Calculated properties

La$_8$Sb$_3$As$_2$S$_3$ (C2/m), -1% uniaxial strain along [001] / HSEsol+SOC / electronic density of states near the Fermi level (within about 0.4 eV) 0.303 states/eV per atom
LaCuSb$_2$O$_7$Cl (P4/mmm) / PBEsol (remark: doubtful: the average over energy may be far from the value at the Fermi level itself, and can even change the other way) / electronic density of states near the Fermi level (within about 0.4 eV) 0.514 states/eV per atom
MnCu$_3$Fe$_6$Al$_6$ (C2) / PBEsol / electronic density of states near the Fermi level (within about 0.4 eV) 0.986 states/eV per atom / electron spin polarization in an energy window around E$_F$ -2.89 % / largest single-site spin moment (m$_{max}$) 1.951 μ_B
ordered Sc$_4$CNSe$_{1.5}$S$_{0.5}$ (C2/m) / PBEsol / electronic density of states near the Fermi level (within about 0.4 eV) 0.270 states/eV per atom